formula; case; functional; remark; result
bare (110) face of NiAl; "surface Al atom (bonded to 2 Ni and Al, and to 2 F and Cl of the adsorbate; 1.5 Å above the adsorbate-free surface's top heavy atom) beside reacted ClF3 (split into Cl (on Al and Ni) and 3 × F (on Al)), adsorbed at an areal density of 1.08/nm²"; r²SCAN ΔSCF on r²SCAN+rVV10 geometries; "its lab check passed, but had no case like this; other products may be lower"; "core-level Al 2p3/2 binding-energy shift (relative to the substrate's own line) 1.19 eV; initial-state part of the Al 2p3/2 shift (relative to the substrate's own line) 0.61 eV; final-state (screening) part of the Al 2p3/2 shift (relative to the substrate's own line) 0.58 eV"
clean (0001)-oriented α-Al₂O₃ surface; "surface Al atom (bonded to 3 O, and to I of the adsorbate; 0.4 Å above the adsorbate-free surface's top heavy atom; one of 3 alike) beside reacted TiI4 (split into I3Ti (on Al and O) and I (on Al)), adsorbed at an areal density of 0.73/nm²"; r²SCAN ΔSCF on r²SCAN+rVV10 geometries; "its lab check passed, but had no case like this; other products may be lower"; "core-level Al 2p3/2 binding-energy shift (relative to the substrate's own line) 0.29 eV; initial-state part of the Al 2p3/2 shift (relative to the substrate's own line) 0.37 eV; final-state (screening) part of the Al 2p3/2 shift (relative to the substrate's own line) -0.08 eV"
bare RuAl(110); "surface Al atom (bonded to 6 Ru and 4 Al, and to W of the adsorbate; 0.1 Å below the adsorbate-free surface's top heavy atom; one of 2 alike) beside reacted WCl5 (split into Cl3W (on Al and Ru) and 2 × Cl (on Al and Ru)), coverage 1.00 per nm²"; PBEsol ΔSCF on r²SCAN+rVV10 geometries; "its lab check passed, but had no case like this; other products may be lower"; core-level Al 2p3/2 binding-energy shift (relative to the substrate's own line) 0.32 eV
bare AlN(10-10); "surface Al atom (bonded to 4 N, and to Ga of the adsorbate; 1.0 Å below the adsorbate-free surface's top heavy atom) beside reacted GaMe3 (split into CH3Ga (on Al and N) and 2 × CH3 (on Al)), coverage 1.08 per nm²"; HSE06 ΔSCF on r²SCAN+rVV10 geometries; "its lab check passed, but had no case like this; other products may be lower"; core-level Al 2p3/2 binding-energy shift (relative to the substrate's own line) 0.04 eV